DFT results

At the GGA-PBEsol level, diffusion of the pair of substitutional Cu and a vacancy on Si sites along the (112)[1-10] symmetric tilt grain boundary in C11b MoSi2 (remark: not checked against measurements) shows an E_segr vs the same defect in bulk MoSi₂ (<0 = bound) of -2.21 eV.
At the r²SCAN level, diffusion of the interstitial O along the coincidence interface of tetragonal MoSi2(110) with TiN(001) (commensurate 6:12 interface supercell, rotated 1.7°, TiN strained 2.7%/-3.8%) (remark: this method missed its lab check; an idealized interface) shows an E_segr vs the same defect in bulk MoSi₂ (<0 = bound) of -3.51 eV.
According to GGA-PBEsol, diffusion of the Si vacancy along the coincidence interface of tetragonal MoSi2(110) with N-terminated WC-type TaN(0001) (commensurate 4:9 interface supercell, rotated 0.1°, TaN strained 2.8%/2.5%) (remark: the same calculation in r2SCAN missed its lab check; an idealized interface) has an E_segr vs the same defect in bulk MoSi₂ (<0 = bound) of -1.30 eV.